Simulation summary

Within rev-vdW-DF2, the band of the scissor of GeH2 bonded to Ge and Si (one mode per cell) at the reacting site after the step Ge2H6(g) → Ge2H5* + H* (at the two atoms of one dimer (bare Si and bare Si)) on (2×1) Si(001) with H termination everywhere else (simulation cell of 2.4 nm²) (remark: not checked against measurements; the product may have lower forms) is found to have an infrared intensity (per cell, field normal to the surface) of 15 km/mol. Within r²SCAN+rVV10, the band of the Si-O stretch of OH bonded to Si (mixed with the motion of the slab's own bonds; 2 modes per cell) at the reacting site before the step O-HfI3* + H2S → O-HfI2(SH)* + HI (earlier: HfI4 binds at O-H and loses I as HI) on hydroxylated α-cristobalite SiO2(101) (single silanols, 4.9 OH/nm²) (simulation cell of 1.6 nm²) (remark: not checked against measurements) is found to have an infrared intensity (per cell, field normal to the surface) of 21 km/mol. Within r²SCAN+rVV10, the band of the rock of NH2 bonded to Si (mixed with the wag of NH2 bonded to Hf and Si; the higher in wavenumber of 2 such; 2 modes per cell) at the reacting site after the step N-H* + HfBr4 → N-HfBr3* + HBr on β-Si3N4(0001) functionalized with NH2 at 6.0/nm² and NH at 6.0/nm² (simulation cell of 1.5 nm²) (remark: not checked against measurements; the product may have lower forms) is found to have an infrared intensity (per cell, field normal to the surface) of 38 km/mol. The band of the Mo-Cl stretch of Cl bonded to Mo (one mode per cell) at the reacting site after the step O-H* + MoO2Cl2 → O-MoO2Cl* + HCl on (001) facet of monoclinic HfO2 hydroxylated to 7.6 bridging OH sites per nm² (simulation cell of 1.1 nm²) was studied in GGA-PBEsol (remark: not checked against measurements; the product may have lower forms; less sure, as it couples to atoms that were held; rough, from few k-points), where its infrared intensity (per cell, summed over both in-plane directions) equals 110 km/mol. Within GGA-PBEsol, the band of the symmetric Si-Cl stretch of Cl bonded to Si (mixed with the skeletal bend at Si bonded to two Cl, O and Si; the 3rd highest in wavenumber of 3 such; one mode per cell) at the reacting site before the step O-Si(SiCl3)Cl2* + H2O → O-Si(SiCl3)Cl(OH)* + HCl (earlier: Si2Cl6 binds at O-H and loses Cl as HCl; SiCl3 = trichlorosilyl) on OH-terminated amorphous InGaZnO4 (6.9 OH nm⁻²) (simulation cell of 1.2 nm²) (remark: not checked against measurements; one small patch, and a learned potential made the glass) is found to have an infrared intensity (per cell, field normal to the surface) of 17 km/mol. Within GGA-PBEsol, the band of the bend of OH bonded to two Al (the highest in wavenumber of 3 such; 2 modes per cell) at the reacting site after the step Ru(dmbd)(CO)3 → Ru(dmbd)(CO)2* + CO (dmbd = 2,3-dimethylbutadiene) on hydroxylated (0001) surface of α-Al2O3 at a bridging OH coverage of 15.3 nm⁻² (simulation cell of 1.4 nm²) (remark: not checked against measurements; the product may have lower forms) is found to have an infrared intensity (per cell, field normal to the surface) of 12 km/mol. The band of the symmetric C-H stretch of CH3 bonded to C (the lower in wavenumber of 2 such; one mode per cell) at the reacting site before the step ZnEt* → Zn* + Et* (earlier: ZnEt2 dissociates at its bond to Et) on bare Ir(111) (1.0 nm² cell) was studied in r²SCAN+rVV10 (remark: not checked against measurements; noisy force constants), where its infrared intensity (per cell, field normal to the surface) equals 0.0 km/mol. The band of the C-H stretch of CH bonded to two C and Rh (the higher in wavenumber of 2 such; 4 modes per cell) at the reacting site after the step RuCp2 → Ru(C5H5)* + C5H5* on clean Rh(111) surface (simulation cell of 1.0 nm²) was studied in rev-vdW-DF2 (remark: not checked against measurements; the product may have lower forms), where its infrared intensity (per cell, field normal to the surface) equals 1.9 km/mol.